formula  symmetry  method  result
AlCuSeS  Cc  HSE06  calculated band gap 2.70 eV
Pd5Se4  I4/m  r2SCAN  bulk modulus 70 GPa